First-principles data

Within r²SCAN+rVV10 on rescaled rev-vdW-DF2 geometries, F_ad on the (100) face of Rh (F areal density 1.7 nm⁻², minimum-energy site) (remark: the same calculation in rev-vdW-DF2 missed its lab check on pure metals) is found to have a F adsorption energy relative to gas-phase HF − ½ H$_{2}$, negative when exothermic of -0.39 eV. Within rev-vdW-DF2//r²SCAN+rVV10, the reaction AlCH3(g) → AlCH3* (adsorption of a growth species) on clean AlN(000$\bar{1}$) surface with aluminum adatoms in a (2×2) arrangement (periodic surface cell, 1.00 nm²) (remark: not checked against measurements) is found to have an adsorbate binding energy E$_{b}$ (negative if bound) of -3.72 eV.